## NiAuIn4 (space group P4/mmm), (101) surface, 14.6 Å film
r²SCAN results
avg. NN distance rNN: 2.686 Å
film thickness measured between the outermost atomic centers: 12.92 Å
shortest nearest-neighbor distance: 2.623 Å

## Ag4Al3 (space group R-3m), (11-20) surface, 5.8 Å film
r²SCAN results
avg. NN distance rNN: 2.704 Å
film thickness measured between the outermost atomic centers: 4.187 Å
shortest nearest-neighbor distance: 2.651 Å

## BaMnN3 (space group Cmcm), (100) face, 6.2 Å film
GGA-PBEsol results
avg. NN distance rNN: 1.757 Å
shortest nearest-neighbor distance: 1.227 Å

## GeO2, (001) film, about 10 Å thick, with Te for the outermost O
GGA-PBEsol results
avg. NN distance rNN: 1.993 Å
geometric thickness (center to center of the outermost atoms): 15.41 Å
distance from a substituted site to the nearest host atom in the film: 3.920 Å

## TcCl3 (space group C2/m), sheet, 3 layers
r2SCAN+D3(BJ) results
avg. NN distance rNN: 2.361 Å
geometric thickness (center to center of the outermost atoms): 15.28 Å
mean layer spacing: 5.977 Å

## Zr4CoPt (space group P4/mcc), (101) face, 8.3 Å film
r²SCAN results
avg. NN distance rNN: 2.605 Å
film thickness measured between the outermost atomic centers: 6.912 Å
shortest nearest-neighbor distance: 2.495 Å

## BaZnGe3 (space group I4mm), (100) face, 7.1 Å film
r²SCAN results
avg. NN distance rNN: 2.750 Å
film thickness measured between the outermost atomic centers: 4.734 Å
shortest nearest-neighbor distance: 2.536 Å

## Ta2Nb2C3 (space group R-3m), (11-20) face, 7.8 Å film
r²SCAN results
avg. NN distance rNN: 2.096 Å
film thickness measured between the outermost atomic centers: 6.300 Å
shortest nearest-neighbor distance: 2.022 Å

## Ba3Cu2O5 (space group Immm), (010) face, 6.1 Å film
r²SCAN results
avg. NN distance rNN: 2.134 Å
film thickness measured between the outermost atomic centers: 4.310 Å
shortest nearest-neighbor distance: 1.866 Å

## HfPdSi2 (space group Pmc21), (010) face, 13.9 Å film
r²SCAN results
avg. NN distance rNN: 2.535 Å
film thickness measured between the outermost atomic centers: 12.90 Å
shortest nearest-neighbor distance: 2.444 Å

## LaYAgZn (space group P4mm), (110) face, 5.1 Å film
r²SCAN results
avg. NN distance rNN: 2.941 Å
film thickness measured between the outermost atomic centers: 2.806 Å
shortest nearest-neighbor distance: 2.870 Å

## HfNi3Zn2 (space group P-3m1), (10-10) face, 7.2 Å film
r²SCAN results
avg. NN distance rNN: 2.443 Å
film thickness measured between the outermost atomic centers: 5.761 Å
shortest nearest-neighbor distance: 2.374 Å

## Zr4PtGa (space group P4/mcc), (101) surface, 8.4 Å film
r²SCAN results
avg. NN distance rNN: 2.747 Å
film thickness measured between the outermost atomic centers: 6.807 Å
shortest nearest-neighbor distance: 2.617 Å

## Cu3Nb2O8 (space group P-1), (010) face, 9.6 Å film
r²SCAN results
remark: not the ground state
avg. NN distance rNN: 1.859 Å
film thickness measured between the outermost atomic centers: 8.619 Å
shortest nearest-neighbor distance: 1.777 Å

## NbNi8 (space group I4/mmm), (100) face, 7.5 Å film
GGA-PBEsol results
avg. NN distance rNN: 2.420 Å
film thickness measured between the outermost atomic centers: 6.163 Å
shortest nearest-neighbor distance: 2.364 Å

## RbMnVBr6 (space group P312), (11-20) face, 6.7 Å film
r²SCAN results
avg. NN distance rNN: 2.549 Å
film thickness measured between the outermost atomic centers: 6.144 Å
shortest nearest-neighbor distance: 2.368 Å

## SnPtGe (space group F-43m), (110) surface, 8.8 Å film
r²SCAN results
avg. NN distance rNN: 2.626 Å
film thickness measured between the outermost atomic centers: 6.941 Å
shortest nearest-neighbor distance: 2.489 Å

## Ba2NiZn (space group R3m), (11-20) face, 4.3 Å film
r²SCAN results
avg. NN distance rNN: 2.662 Å
film thickness measured between the outermost atomic centers: 2.754 Å
shortest nearest-neighbor distance: 2.350 Å

## Sc4ZnC2Bi (space group P-6m2), (11-20) face, 5.0 Å film
r²SCAN results
avg. NN distance rNN: 2.319 Å
film thickness measured between the outermost atomic centers: 4.218 Å
shortest nearest-neighbor distance: 2.111 Å

## MgLa2Cu2 (space group P4/mbm), (101) face, 7.0 Å film
r²SCAN results
avg. NN distance rNN: 2.765 Å
film thickness measured between the outermost atomic centers: 5.978 Å
shortest nearest-neighbor distance: 2.498 Å

## MgHg3Te4 (space group R3m), (11-20) surface, 6.9 Å film
r²SCAN results
avg. NN distance rNN: 2.779 Å
film thickness measured between the outermost atomic centers: 5.080 Å
shortest nearest-neighbor distance: 2.739 Å

## Hf2N2O (space group C2/m), (100) surface, 11.1 Å film
r²SCAN results
avg. NN distance rNN: 2.073 Å
film thickness measured between the outermost atomic centers: 9.782 Å
shortest nearest-neighbor distance: 1.951 Å

## Co5Cu (space group P-6m2), (11-20) face, 6.2 Å film
r²SCAN results
avg. NN distance rNN: 2.380 Å
film thickness measured between the outermost atomic centers: 4.896 Å
shortest nearest-neighbor distance: 2.347 Å

## VGaO3 (space group Cmcm), (010) face, 6.0 Å film
HSE06 results
remark: not the ground state
avg. NN distance rNN: 1.837 Å
film thickness measured between the outermost atomic centers: 4.235 Å
shortest nearest-neighbor distance: 1.796 Å

## Mn5Ge, (100)-oriented slab, about 7 Å thick, with Fe for the outermost Mn
GGA-PBEsol results
remark: doubtful
avg. NN distance rNN: 2.384 Å
geometric thickness (center to center of the outermost atoms): 5.811 Å
distance from a substituted site to the nearest host atom in the film: 2.329 Å

## Sr4Mg3Ag (space group P4/mmm), (110) face, 14.3 Å film
r²SCAN results
avg. NN distance rNN: 3.434 Å
film thickness measured between the outermost atomic centers: 11.95 Å
shortest nearest-neighbor distance: 3.233 Å

## Co2AlSi (space group Fm-3m), (110) face, 5.9 Å film
GGA-PBEsol results
avg. NN distance rNN: 2.362 Å
film thickness measured between the outermost atomic centers: 4.450 Å
shortest nearest-neighbor distance: 2.312 Å

## Rh3Sn (space group P63/mmc), (10-10) face, 14.5 Å film
r²SCAN results
avg. NN distance rNN: 2.697 Å
film thickness measured between the outermost atomic centers: 12.89 Å
shortest nearest-neighbor distance: 2.604 Å

## Zr2Ti2N3 (space group C2/m), (001) face, 5.1 Å film
r²SCAN results
avg. NN distance rNN: 2.077 Å
film thickness measured between the outermost atomic centers: 3.334 Å
shortest nearest-neighbor distance: 1.966 Å

## Au2AgZn (space group P4/mmm), (110) surface, 8.5 Å film
r²SCAN results
avg. NN distance rNN: 2.688 Å
film thickness measured between the outermost atomic centers: 6.708 Å
shortest nearest-neighbor distance: 2.622 Å

## ReAl12 (space group Im-3), (001) face, 7.5 Å film
r²SCAN results
avg. NN distance rNN: 2.643 Å
film thickness measured between the outermost atomic centers: 6.248 Å
shortest nearest-neighbor distance: 2.593 Å

## YPd2Sn2 (space group P4/nmm), (100) face, 4.4 Å film
r²SCAN results
avg. NN distance rNN: 2.710 Å
film thickness measured between the outermost atomic centers: 3.338 Å
shortest nearest-neighbor distance: 2.661 Å